* gaseous CH2F2, name: difluoromethane: binary-encounter-Bethe (BEB) theory on Hartree-Fock orbitals with an ωB97M-V threshold (remark: its ionization threshold is unsure) maximum of the total ionization cross section σ<sub>ion</sub>(E) for electron collisions 4.25 Å²
* HfSi in Pnma, (210) face, outer planes as cut: Si2/Si2/Hf2/Hf2 at depths of 0.0/1.7/1.9/2.4 Å, axes: 6.9 × 3.8 × 5.2 Å: rev-vdW-DF2 (remark: not checked against measurements) surface energy σ (at mid-range chemical potentials) 2.3 J m⁻², surface energy σ (Si-poor limit) 2.6 J m⁻², surface energy σ (Si-rich limit) 2.1 J m⁻²